Simulation summary

* Ta2VMn in P4/mmm: LDA (remark: doubtful: it includes the strain energy of another functional's geometry) formation energy per atom -0.11 eV per atom
* FePd2Cu in P4/mmm: WC average DOS within approximately ±0.4 eV of the Fermi level 0.717 states/eV per atom, spin polarization ratio near the Fermi energy -42.67 %, largest local magnetic moment (spin contribution) 2.899 Bohr magnetons, MAE (positive for easy axis) 0.024 meV atom⁻¹, MAE per unit volume (positive for easy-axis anisotropy) 0.288 MJ/m³, M_orb for the most magnetic atomic species 0.081 Bohr magnetons
* CdZrHfC in C2/m, No. 12, (2+2) SL: r²SCAN mean interatomic distance between zirconium and its 2 nearest neighbouring atoms 2.276 Å, mean interatomic distance between hafnium and its 2 nearest neighbouring atoms 2.259 Å
* ordered Mg0.5Zn0.5S in P3m1, No. 156, (1+1) SL: BLYP+U effective mass of electrons 0.20 m0
* ordered In0.5Ga0.5Se, 2D sheet, 180°-twisted bilayer with Se in the hollow position: LDA (remark: doubtful) conduction band minimum below the vacuum level 4.47 eV
* CsRbMgCdSb2 in Pm, 2 + 2 superlattice: PET-OMAD-S (machine-learned potential) volume per atom 34.2 Å³/atom
* AlCoRhMn in F-43m, No. 216: SevenNet-l3i5 (machine-learned potential) formation energy per atom -0.53 eV per atom
* Fe4MnCoPt2 in P-6m2, 1 + 1 superlattice: PBEsol (remark: doubtful) volume per atom 12.2 Å³/atom
* barium dicarbide in C2/m, No. 12: r²SCAN theoretical E_gap 2.45 eV
* Rh2PtTi2Al2 in P21/m, 2 + 2 superlattice: HSE06 volume per atom 15.4 Å³/atom
* ZnPdO2 in R-3m, No. 166: r²SCAN formation energy per atom -0.91 eV per atom
* BiMnNi6 in Fm-3m, No. 225, (1+1) SL: PBEsol+SOC theoretical E_gap 0.00 eV
* GaCo2BaAs in Cmme, No. 67, (2+2) SL: PBEsol+DMFT long-time d-shell moment in the paramagnet (maximum over sites) 0.268 Bohr magnetons, maximum instantaneous local moment of a d shell 1.432 Bohr magnetons, quasiparticle mass enhancement 1/Z 1.411
* SnAt2, 2D sheet: PET-MAD-S 1.6 (machine-learned potential) (remark: doubtful: it includes the strain energy of another functional's geometry) formation energy per atom -0.47 eV per atom
* InCdZn2Ca2Ba in R3m, No. 160, (1+1) SL: HSE06 average DOS within approximately ±0.4 eV of the Fermi level 0.518 states/eV per atom
* Cr5Mo in Cmmm, No. 65: SevenNet-0 (machine-learned potential) G_VRH 21.67 GPa, aggregate Young's modulus Y (VRH) 62.68 GPa, isotropic Poisson ratio (VRH) 0.447, polycrystalline longitudinal sound velocity 5.293 km/s, polycrystalline transverse sound velocity 1.645 km/s, Debye temperature from elastic constants 241.7 K